* TiN (100), bare, reaction Ru(EtCp)(dmpd) → Ru(EtCp)* + dmpd* (Ru(EtCp)(dmpd) = (2,4-dimethylpentadienyl)(ethylcyclopentadienyl)ruthenium) at a full inhibitor layer of ethanol (bound by EtOH → C2H5O* + ½ H2; 6.7 per nm²), less one molecule per cell,, cell footprint 1.78 nm²: rev-vdW-DF2//r2SCAN+rVV10 (remark: not checked against measurements; from a constrained structure, not a true saddle) TS energy relative to separated reactants 6.00 eV, activation energy from the adsorbed state 6.61 eV, inhibitor-induced shift in transition-state energy (inhibited minus uninhibited surface, each at its best site) 5.63 eV
* a-SiO2 slab with 4.1 surface OH per nm², reaction O-H* + Ru(EtCp)2 → O-Ru(EtCp)* + EtCpH (Ru(EtCp)2 = bis(ethylcyclopentadienyl)ruthenium) at a full inhibitor layer of 1,3-diisopropylimidazol-2-ylidene (bound by IiPr + H* → C9H17N2*; 0.7 per nm²), cell footprint 1.45 nm²: ωB97M-V//r2SCAN+rVV10 (remark: not checked against measurements; one patch of a glass that a learned potential made; the slab has a lower form) TS energy relative to separated reactants 1.23 eV, activation energy from the adsorbed state 2.21 eV, reaction energy from the separated reactants to the adsorbed products 0.40 eV, overall energy change of reaction from isolated reactants to isolated products 2.14 eV